{"formula": "CuPt-ordered GaAlAs2", "case": "temperature: 300", "xc": "DFT (r2SCAN)", "lattice thermal conductivity in its best direction at 300 K by the Boltzmann equation in r2SCAN [W/(m K)]": 45.22, "mean lattice thermal conductivity with one isotope of each element at 300 K by the Boltzmann equation in r2SCAN [W/(m K)]": 43.70, "share of the heat-carrying phonons' scattering that is by four-phonon collisions at 300 K by the Boltzmann equation in r2SCAN [%]": 10.1, "free path beyond which half of the heat is carried at 300 K by the Boltzmann equation in r2SCAN [nm]": 184.1, "lattice thermal conductivity along a at 300 K by the Boltzmann equation in r2SCAN [W/(m K)]": 45.22, "lattice thermal conductivity along b at 300 K by the Boltzmann equation in r2SCAN [W/(m K)]": 45.22, "experiment": "Al0.5Ga0.5As (alloy, F-43m): thermal conductivity 11 W/(m K) (alloy)"}
{"formula": "CsAlSi7P2", "sg": "P2_1/m", "case": "temperature: 300", "xc": "DFT (r2SCAN)", "lattice thermal conductivity in its best direction at 300 K by the Boltzmann equation in r2SCAN [W/(m K)]": 17.14, "mean lattice thermal conductivity with one isotope of each element at 300 K by the Boltzmann equation in r2SCAN [W/(m K)]": 11.05, "share of the heat-carrying phonons' scattering that is by four-phonon collisions at 300 K by the Boltzmann equation in r2SCAN [%]": 6.8, "free path beyond which half of the heat is carried at 300 K by the Boltzmann equation in r2SCAN [nm]": 24.1, "lattice thermal conductivity along a at 300 K by the Boltzmann equation in r2SCAN [W/(m K)]": 13.76, "lattice thermal conductivity along b at 300 K by the Boltzmann equation in r2SCAN [W/(m K)]": 17.14}
{"formula": "In2Ga4O9", "sg": "P63/mcm", "case": "temperature: 300", "xc": "DFT (r2SCAN)", "lattice thermal conductivity in its best direction at 300 K by the Boltzmann equation in r2SCAN [W/(m K)]": 10.95, "mean lattice thermal conductivity with one isotope of each element at 300 K by the Boltzmann equation in r2SCAN [W/(m K)]": 11.07, "share of the heat-carrying phonons' scattering that is by four-phonon collisions at 300 K by the Boltzmann equation in r2SCAN [%]": 3.5, "free path beyond which half of the heat is carried at 300 K by the Boltzmann equation in r2SCAN [nm]": 64.4, "lattice thermal conductivity along a at 300 K by the Boltzmann equation in r2SCAN [W/(m K)]": 10.95, "lattice thermal conductivity along b at 300 K by the Boltzmann equation in r2SCAN [W/(m K)]": 10.95}
{"formula": "Ga4SnO8", "sg": "C2/m", "xc": "DFT (r2SCAN)", "lattice thermal conductivity in its best direction at 300 K by the Boltzmann equation in r2SCAN [W/(m K)]": 20.32}
{"formula": "MgPdF6", "sg": "R-3", "case": "temperature: 300", "xc": "DFT (r2SCAN)", "lattice thermal conductivity in its best direction at 300 K by the Boltzmann equation in r2SCAN [W/(m K)]": 13.00, "mean lattice thermal conductivity with one isotope of each element at 300 K by the Boltzmann equation in r2SCAN [W/(m K)]": 10.42, "share of the heat-carrying phonons' scattering that is by four-phonon collisions at 300 K by the Boltzmann equation in r2SCAN [%]": 8.9, "free path beyond which half of the heat is carried at 300 K by the Boltzmann equation in r2SCAN [nm]": 41.3, "lattice thermal conductivity along a at 300 K by the Boltzmann equation in r2SCAN [W/(m K)]": 9.01, "lattice thermal conductivity along b at 300 K by the Boltzmann equation in r2SCAN [W/(m K)]": 9.01}
{"formula": "GaSnSbO6", "sg": "P42nm", "case": "temperature: 300", "xc": "DFT (r2SCAN)", "lattice thermal conductivity in its best direction at 300 K by the Boltzmann equation in r2SCAN [W/(m K)]": 27.98, "mean lattice thermal conductivity with one isotope of each element at 300 K by the Boltzmann equation in r2SCAN [W/(m K)]": 25.22, "share of the heat-carrying phonons' scattering that is by four-phonon collisions at 300 K by the Boltzmann equation in r2SCAN [%]": 3.1, "free path beyond which half of the heat is carried at 300 K by the Boltzmann equation in r2SCAN [nm]": 72.1, "lattice thermal conductivity along a at 300 K by the Boltzmann equation in r2SCAN [W/(m K)]": 22.86, "lattice thermal conductivity along b at 300 K by the Boltzmann equation in r2SCAN [W/(m K)]": 22.86}
{"formula": "NaAgSb2", "sg": "Pna2_1", "case": "temperature: 300", "xc": "DFT (r2SCAN)", "lattice thermal conductivity in its best direction at 300 K by the Boltzmann equation in r2SCAN [W/(m K)]": 1.10, "mean lattice thermal conductivity with one isotope of each element at 300 K by the Boltzmann equation in r2SCAN [W/(m K)]": 0.89, "share of the heat-carrying phonons' scattering that is by four-phonon collisions at 300 K by the Boltzmann equation in r2SCAN [%]": 8.1, "free path beyond which half of the heat is carried at 300 K by the Boltzmann equation in r2SCAN [nm]": 41.0, "lattice thermal conductivity along a at 300 K by the Boltzmann equation in r2SCAN [W/(m K)]": 0.76, "lattice thermal conductivity along b at 300 K by the Boltzmann equation in r2SCAN [W/(m K)]": 0.81}
{"formula": "WO3", "sg": "P6", "case": "temperature: 300", "xc": "DFT (r2SCAN)", "lattice thermal conductivity in its best direction at 300 K by the Boltzmann equation in r2SCAN [W/(m K)]": 7.44, "mean lattice thermal conductivity with one isotope of each element at 300 K by the Boltzmann equation in r2SCAN [W/(m K)]": 3.90, "share of the heat-carrying phonons' scattering that is by four-phonon collisions at 300 K by the Boltzmann equation in r2SCAN [%]": 8.7, "free path beyond which half of the heat is carried at 300 K by the Boltzmann equation in r2SCAN [nm]": 8.2, "lattice thermal conductivity along a at 300 K by the Boltzmann equation in r2SCAN [W/(m K)]": 1.94, "lattice thermal conductivity along b at 300 K by the Boltzmann equation in r2SCAN [W/(m K)]": 1.94}
{"formula": "AgGaSnSiP4", "sg": "I-4", "case": "temperature: 300, grain: 50", "xc": "DFT (r2SCAN)", "lattice thermal conductivity in its best direction at 300 K by the Boltzmann equation in r2SCAN [W/(m K)]": 15.34, "mean lattice thermal conductivity with one isotope of each element at 300 K by the Boltzmann equation in r2SCAN [W/(m K)]": 15.27, "share of the heat-carrying phonons' scattering that is by four-phonon collisions at 300 K by the Boltzmann equation in r2SCAN [%]": 9.7, "free path beyond which half of the heat is carried at 300 K by the Boltzmann equation in r2SCAN [nm]": 453.3, "lattice thermal conductivity along a at 300 K by the Boltzmann equation in r2SCAN [W/(m K)]": 15.34, "lattice thermal conductivity along b at 300 K by the Boltzmann equation in r2SCAN [W/(m K)]": 15.34}
{"formula": "rock-salt MgSe", "sg": "Fm-3m", "xc": "r2SCAN+rVV10", "lattice thermal conductivity in its best direction at 300 K by the Boltzmann equation in r2SCAN [W/(m K)]": 12.15}
{"formula": "AlSi2P", "sg": "R3m", "case": "temperature: 300, grain: 20", "xc": "r2SCAN+rVV10", "lattice thermal conductivity in its best direction at 300 K by the Boltzmann equation in r2SCAN [W/(m K)]": 94.94, "mean lattice thermal conductivity with one isotope of each element at 300 K by the Boltzmann equation in r2SCAN [W/(m K)]": 91.56, "share of the heat-carrying phonons' scattering that is by four-phonon collisions at 300 K by the Boltzmann equation in r2SCAN [%]": 8.2, "free path beyond which half of the heat is carried at 300 K by the Boltzmann equation in r2SCAN [nm]": 245.6, "lattice thermal conductivity along a at 300 K by the Boltzmann equation in r2SCAN [W/(m K)]": 94.94, "lattice thermal conductivity along b at 300 K by the Boltzmann equation in r2SCAN [W/(m K)]": 94.94}
{"formula": "Hf3ZrO8", "sg": "I-42m", "xc": "DFT (r2SCAN)", "lattice thermal conductivity in its best direction at 300 K by the Boltzmann equation in r2SCAN [W/(m K)]": 3.27}
{"formula": "CuNb3O8", "sg": "P2_1/c", "xc": "DFT (r2SCAN)", "lattice thermal conductivity in its best direction at 300 K by the Boltzmann equation in r2SCAN [W/(m K)]": 2.55, "ratio of the lattice thermal conductivity to the linear expansion at 300 K in r2SCAN [MW/m]": 0.21}
{"formula": "SbAs3O6", "sg": "P2_13", "case": "temperature: 300", "xc": "DFT (r2SCAN)", "lattice thermal conductivity in its best direction at 300 K by the Boltzmann equation in r2SCAN [W/(m K)]": 0.38, "mean lattice thermal conductivity with one isotope of each element at 300 K by the Boltzmann equation in r2SCAN [W/(m K)]": 0.38, "share of the heat-carrying phonons' scattering that is by four-phonon collisions at 300 K by the Boltzmann equation in r2SCAN [%]": 21.0, "free path beyond which half of the heat is carried at 300 K by the Boltzmann equation in r2SCAN [nm]": 2.4, "lattice thermal conductivity along a at 300 K by the Boltzmann equation in r2SCAN [W/(m K)]": 0.38, "lattice thermal conductivity along b at 300 K by the Boltzmann equation in r2SCAN [W/(m K)]": 0.38}
{"formula": "Cs4GeSe4", "sg": "P-43n", "case": "temperature: 300", "xc": "r2SCAN+rVV10", "lattice thermal conductivity in its best direction at 300 K by the Boltzmann equation in r2SCAN [W/(m K)]": 0.42, "mean lattice thermal conductivity with one isotope of each element at 300 K by the Boltzmann equation in r2SCAN [W/(m K)]": 0.43, "share of the heat-carrying phonons' scattering that is by four-phonon collisions at 300 K by the Boltzmann equation in r2SCAN [%]": 7.1, "free path beyond which half of the heat is carried at 300 K by the Boltzmann equation in r2SCAN [nm]": 19.1, "lattice thermal conductivity along a at 300 K by the Boltzmann equation in r2SCAN [W/(m K)]": 0.42, "lattice thermal conductivity along b at 300 K by the Boltzmann equation in r2SCAN [W/(m K)]": 0.42}
{"formula": "NaCaTi2W2FeCo3As6", "sg": "Pm", "case": "temperature: 300", "xc": "DFT (r2SCAN)", "lattice thermal conductivity in its best direction at 300 K by the Boltzmann equation in r2SCAN [W/(m K)]": 11.35, "mean lattice thermal conductivity with one isotope of each element at 300 K by the Boltzmann equation in r2SCAN [W/(m K)]": 8.13, "share of the heat-carrying phonons' scattering that is by four-phonon collisions at 300 K by the Boltzmann equation in r2SCAN [%]": 3.7, "free path beyond which half of the heat is carried at 300 K by the Boltzmann equation in r2SCAN [nm]": 38.5, "lattice thermal conductivity along a at 300 K by the Boltzmann equation in r2SCAN [W/(m K)]": 10.44, "lattice thermal conductivity along b at 300 K by the Boltzmann equation in r2SCAN [W/(m K)]": 11.35}
{"formula": "RhIrS3", "sg": "R-3", "case": "temperature: 300, grain: 20", "xc": "r2SCAN+rVV10", "lattice thermal conductivity in its best direction at 300 K by the Boltzmann equation in r2SCAN [W/(m K)]": 24.67, "mean lattice thermal conductivity with one isotope of each element at 300 K by the Boltzmann equation in r2SCAN [W/(m K)]": 24.76, "share of the heat-carrying phonons' scattering that is by four-phonon collisions at 300 K by the Boltzmann equation in r2SCAN [%]": 2.1, "free path beyond which half of the heat is carried at 300 K by the Boltzmann equation in r2SCAN [nm]": 155.9, "lattice thermal conductivity along a at 300 K by the Boltzmann equation in r2SCAN [W/(m K)]": 24.35, "lattice thermal conductivity along b at 300 K by the Boltzmann equation in r2SCAN [W/(m K)]": 24.35}
{"formula": "Ag2SiO3", "sg": "P2_12_12_1", "case": "temperature: 300", "xc": "DFT (r2SCAN)", "lattice thermal conductivity in its best direction at 300 K by the Boltzmann equation in r2SCAN [W/(m K)]": 2.02, "mean lattice thermal conductivity with one isotope of each element at 300 K by the Boltzmann equation in r2SCAN [W/(m K)]": 1.51, "share of the heat-carrying phonons' scattering that is by four-phonon collisions at 300 K by the Boltzmann equation in r2SCAN [%]": 12.9, "free path beyond which half of the heat is carried at 300 K by the Boltzmann equation in r2SCAN [nm]": 6.9, "lattice thermal conductivity along a at 300 K by the Boltzmann equation in r2SCAN [W/(m K)]": 2.02, "lattice thermal conductivity along b at 300 K by the Boltzmann equation in r2SCAN [W/(m K)]": 1.09}
{"formula": "GaSiCN", "sg": "P3m1", "case": "temperature: 300", "xc": "DFT (r2SCAN)", "lattice thermal conductivity in its best direction at 300 K by the Boltzmann equation in r2SCAN [W/(m K)]": 221.02, "mean lattice thermal conductivity with one isotope of each element at 300 K by the Boltzmann equation in r2SCAN [W/(m K)]": 223.35, "share of the heat-carrying phonons' scattering that is by four-phonon collisions at 300 K by the Boltzmann equation in r2SCAN [%]": 2.3, "free path beyond which half of the heat is carried at 300 K by the Boltzmann equation in r2SCAN [nm]": 882.7, "lattice thermal conductivity along a at 300 K by the Boltzmann equation in r2SCAN [W/(m K)]": 221.02, "lattice thermal conductivity along b at 300 K by the Boltzmann equation in r2SCAN [W/(m K)]": 221.02}
{"formula": "Ag2MgGeTe4", "sg": "I-42m", "case": "temperature: 300", "xc": "DFT (r2SCAN)", "lattice thermal conductivity in its best direction at 300 K by the Boltzmann equation in r2SCAN [W/(m K)]": 1.25, "mean lattice thermal conductivity with one isotope of each element at 300 K by the Boltzmann equation in r2SCAN [W/(m K)]": 1.14, "share of the heat-carrying phonons' scattering that is by four-phonon collisions at 300 K by the Boltzmann equation in r2SCAN [%]": 25.7, "free path beyond which half of the heat is carried at 300 K by the Boltzmann equation in r2SCAN [nm]": 26.0, "lattice thermal conductivity along a at 300 K by the Boltzmann equation in r2SCAN [W/(m K)]": 1.25, "lattice thermal conductivity along b at 300 K by the Boltzmann equation in r2SCAN [W/(m K)]": 1.25}
{"formula": "ZnBe4Se5", "sg": "I-4m2", "case": "temperature: 300, grain: 20", "xc": "DFT (r2SCAN)", "lattice thermal conductivity in its best direction at 300 K by the Boltzmann equation in r2SCAN [W/(m K)]": 34.48, "mean lattice thermal conductivity with one isotope of each element at 300 K by the Boltzmann equation in r2SCAN [W/(m K)]": 33.96, "share of the heat-carrying phonons' scattering that is by four-phonon collisions at 300 K by the Boltzmann equation in r2SCAN [%]": 6.9, "free path beyond which half of the heat is carried at 300 K by the Boltzmann equation in r2SCAN [nm]": 99.6, "lattice thermal conductivity along a at 300 K by the Boltzmann equation in r2SCAN [W/(m K)]": 34.48, "lattice thermal conductivity along b at 300 K by the Boltzmann equation in r2SCAN [W/(m K)]": 34.48}
{"formula": "LuZnAlC2", "sg": "P3m1", "case": "temperature: 300", "xc": "DFT (r2SCAN)", "lattice thermal conductivity in its best direction at 300 K by the Boltzmann equation in r2SCAN [W/(m K)]": 16.34, "mean lattice thermal conductivity with one isotope of each element at 300 K by the Boltzmann equation in r2SCAN [W/(m K)]": 15.78, "share of the heat-carrying phonons' scattering that is by four-phonon collisions at 300 K by the Boltzmann equation in r2SCAN [%]": 4.5, "free path beyond which half of the heat is carried at 300 K by the Boltzmann equation in r2SCAN [nm]": 102.9, "lattice thermal conductivity along a at 300 K by the Boltzmann equation in r2SCAN [W/(m K)]": 16.34, "lattice thermal conductivity along b at 300 K by the Boltzmann equation in r2SCAN [W/(m K)]": 16.34}
{"formula": "InAlO3", "sg": "C2/m", "xc": "DFT (r2SCAN)", "lattice thermal conductivity in its best direction at 300 K by the Boltzmann equation in r2SCAN [W/(m K)]": 33.30}
{"formula": "HgBe4Te2Se2", "sg": "P3m1", "case": "temperature: 300", "xc": "DFT (r2SCAN)", "lattice thermal conductivity in its best direction at 300 K by the Boltzmann equation in r2SCAN [W/(m K)]": 14.60, "mean lattice thermal conductivity with one isotope of each element at 300 K by the Boltzmann equation in r2SCAN [W/(m K)]": 12.30, "share of the heat-carrying phonons' scattering that is by four-phonon collisions at 300 K by the Boltzmann equation in r2SCAN [%]": 11.9, "free path beyond which half of the heat is carried at 300 K by the Boltzmann equation in r2SCAN [nm]": 41.8, "lattice thermal conductivity along a at 300 K by the Boltzmann equation in r2SCAN [W/(m K)]": 14.60, "lattice thermal conductivity along b at 300 K by the Boltzmann equation in r2SCAN [W/(m K)]": 14.60}